DFT results

Calculations on SiC2F5 in P-1 with r²SCAN yield a formation energy from the elements of -2.4 eV per atom. With PBE, we obtain for CuBS2 in Pna21 a formation energy from the elements of -0.3 eV per atom.